K2SBrCl5 (space group I4mm) by MS0 => E_f -1.0 eV atom⁻¹